Simulation summary

1. Nb2O2IBr3 (P1): GGA-PBEsol (remark: doubtful: it includes the strain energy of another functional's geometry) E_mix (ref. NbOBr₂ and NbOI₂, both C2) 0.310 meV per atom